Simulation summary

crystal & symmetry & case & method & remark & result \\
\hline
antimonselite (Sb2Se3) & - & isolated sheet, N = 2 layers & PBEsol+D3 & - & m_h* (harmonic average over directions) 0.589 m_0 \\
MoWN & I4_1md & (110)-oriented surface, slab thickness = 6.0 Å & LDA & - & workfunction 4.5 eV \\
orthorhombic KCNS & - & (010)-oriented surface, slab thickness = 16.4 Å & HSE06@PBE & - & conduction band minimum below the vacuum level 1.3 eV \\
InGa3Al4P6As2 & Cm & - & HSE06 & doubtful: it includes the strain energy of another functional's geometry & E_mix (ref. Ga2Al2P3As and In2Al2P3As, both Amm2) 8.176 meV atom⁻¹ \\